Computed values

Task: estimate the DFT (LDA) result for RbTl3Ga4Se4Te4 [C222].
Answer: average electron effective mass 0.16 m₀

Q: What does DFT-PBE give for ordered CsPbCl₁.₅I₀.₅Br [Pmm2]?
A: The average electron effective mass is 0.26 m₀.

Q: What does AM05 give for InAgGe₂O₆ [R-3]?
A: The average electron effective mass is 0.30 m₀.

Q: What does AM05 give for ReK₂I₄Cl₂ [I4/mmm]?
A: The average electron effective mass is 0.93 m₀.

Task: estimate the mBJ result for SnGe3O8 [C2/m].
Answer: average electron effective mass 0.30 m₀

Q: What does DFT (r2SCAN) give for Bi4O4TeSe [Cmmm]?
A: The average electron effective mass is 0.16 m₀.

Task: estimate the DFT (r2SCAN) result for ScLaO₃ [P2₁/m].
Answer: average electron effective mass 0.80 m₀

Q: What does vdW-DF-C09 give for Ge3SnSi2N8 [Pm]?
A: The average electron effective mass is 0.30 m₀.

Q: What does DFT (r2SCAN) give for Li₄SO₃ [P3m1] (remark: doubtful: the gap is so narrow that the bands may be inverted)?
A: The average electron effective mass is 0.60 m₀.

Task: estimate the PBE+D3 result for AlInCdO₄ [R3m].
Answer: average electron effective mass 0.21 m₀

Q: What does DFT (r2SCAN) give for TaCu₃SeS₃ [R3m]?
A: The average electron effective mass is 1.16 m₀.

Task: estimate the DFT-PBE result for ordered PbS₀.₅Se₀.₂₅Te₀.₂₅ [P2/m] (remark: doubtful).
Answer: average electron effective mass 0.14 m₀

Task: estimate the DFT-PBE result for ordered MgSn₀.₂₅Si₀.₂₅Ge₀.₅O₃ [P1].
Answer: average electron effective mass 0.28 m₀

Q: What does PW91 give for ordered Mg₀.₅Cd₀.₅In₀.₅Ga₁.₅O₄ [R3m]?
A: The average electron effective mass is 0.21 m₀.

Q: What does DFT-PBE give for InAl₅P₂As₃Sb [P1]?
A: The average electron effective mass is 0.14 m₀.

Q: What does vdW-DF-cx give for HgYCsSe₃ [Cmcm]?
A: The average electron effective mass is 0.23 m₀.

Task: estimate the DFT-PBEsol result for PbSnZr₂Sr₄O₁₂ [P4/m].
Answer: average electron effective mass 0.38 m₀

Q: What does DFT (LDA) give for an isolated sheet of ordered GaSe₀.₅S₀.₅ [P6₃mc] (1 layer)?
A: The average electron effective mass is 0.18 m₀.

Task: estimate the DFT-PBE result for ordered Mg₀.₂Zn₀.₈S₀.₈Se₀.₂ [R3m].
Answer: average electron effective mass 0.17 m₀

Task: estimate the DFT (LDA) result for LaBiScAlO6 [R3].
Answer: average electron effective mass 0.48 m₀

Q: What does PBE+D3(BJ) give for AlIn₂PSb₂ [Cm]?
A: The average electron effective mass is 0.04 m₀.

Q: What does DFT (r2SCAN) give for Ta₂InScO₈ [P2]?
A: The average electron effective mass is 1.39 m₀.

Q: What does r2SCAN+D3(BJ) give for a sheet of Hf3S5Se [R3] (2 layers)?
A: The average electron effective mass is 0.45 m₀.

Q: What does DFT-PBEsol give for BiAgKCsI₅Br [Imm2] (remark: doubtful)?
A: The average electron effective mass is 0.21 m₀.

Q: What does DFT-PBE give for ordered Sn₀.₂₅Ge₀.₂₅Si₀.₅O₂ [Pm]?
A: The average electron effective mass is 0.29 m₀.

Q: What does PBE+D3(BJ) give for an isolated sheet of InTe [P-6m2] (2 layers) (remark: doubtful)?
A: The average electron effective mass is 0.12 m₀.

Q: What does TPSS give for Mg₆AsP₂Br₃ [R32]?
A: The average electron effective mass is 0.24 m₀.

Q: What does PBE+D3(BJ) give for Cs4SnPbCl12 [P4/mmm]?
A: The average electron effective mass is 0.66 m₀.

Q: What does PBE+D3 give for CdSr₃Ba₂O₆ [Pmm2]?
A: The average electron effective mass is 0.42 m₀.

Q: What does DFT (r2SCAN) give for RuAsP [Pmn2₁]?
A: The average electron effective mass is 0.67 m₀.

Q: What does DFT-PBEsol give for LaScTa2O8 [I-4]?
A: The average electron effective mass is 3.51 m₀.

Q: What does DFT-PBE give for ordered Ga₀.₅Al₁.₅BN₃ [Cm]?
A: The average electron effective mass is 0.40 m₀.